DFT results

Al₆As₅P (P-4m2, No. 115), at 3 GPa by PET-OMat-S (machine-learned potential) -> directionally averaged lattice thermal conductivity κL at 300 K 46.23 W/mK, κ_lat ⊥ c at 300 K 50.44 W/mK, lattice thermal conductivity κL along c at 300 K 37.80 W/mK, average κL at 300 K (isotopically pure) 46.23 W/mK
lithium oxide (P4₂/mnm, No. 136), -1.5% uniaxial strain along [100] by GGA-PBEsol -> c-axis lattice parameter 3.062 Å, ρ_calc 1.768 g/cm³, avg. NN distance rNN 1.888 Å, shortest O–neighbor distance in the first coordination shell 1.888 Å, maximum first-shell bond length around oxygen 1.909 Å, average strain perpendicular to the loading direction 0.683 %; vs experimental value: unstrained Li2O (Fm-3m): density = 2.013 g/cm³ (given as specific gravity)
RhCu7 (Fm-3m) by HSE -> ΔEf -0.01 eV per atom
AsGa₄P₂Sb (P3m1, No. 156), -1% uniaxial strain along [1-100] by GFN1-xTB (tight binding) -> cell volume per atom 24.2 A^3/atom